When C3NbZr2 (Pnma) is calculated with r2SCAN meta-GGA, the theoretical Eg is 0.00 eV.

When AcNbO4 (I41/a) is calculated with r2SCAN meta-GGA, the density ρ is 6.94 g cm⁻³, the E_compound − E_competing phases is -105 meV per atom and the atomisation energy per atom is 6.98 eV per atom.

We ran r2SCAN meta-GGA on Cu8Ga7O16Sc (C2/m) and found that its magnetic moment per atom is 0.00 μ_B/atom.

We ran r2SCAN+rVV10 on AsBiSe2Te (R3m) and found that its shear modulus μ is 22 GPa and its Young's modulus is 55 GPa.

We ran GGA-PBEsol on La2Ag3Ga5 (P-4m2) and found that its average volume per atom is 20.1 Å3/atom.

We ran r2SCAN meta-GGA on the MgN3Ta2 (21-30) surface (P63/mcm) and found that its WF is 3.40 eV.

When O32Sn15Ti (Fmmm) is calculated with B3LYP, the density ρ is 6.61 g cm⁻³ and the E_compound − E_competing phases is 10 meV per atom.

We ran r2SCAN meta-GGA on Ge2Li4O12Si3 (R-3c) and found that its theoretical Eg is 4.93 eV.

We ran RPBE on the (100) surface of Pt3SnBi2 (Cmcm) and found that its O adsorption energy (RPBE) is 1.76 eV, its DFT-RPBE OH adsorption energy is 0.79 eV and its RPBE ΔΔE_ads (O − OH) is 0.97 eV.

When CdCu2GeSe2Te2 (C2) is calculated with r2SCAN+rVV10, the K0 is 60 GPa.

When CrFO (Pmmn) (scheme: MBD-FI, parts: layers) is calculated with HSE06+MBD-FI (on r2SCAN+U+rVV10's structures), the HSE06+MBD-FI exfoliation energy is 21.76 meV Å⁻².

We ran r2SCAN meta-GGA on N2Nd4S3 (C2/m) (remark: 4f moments left out) and found that its magnetic moment per atom is 0.00 μ_B/atom.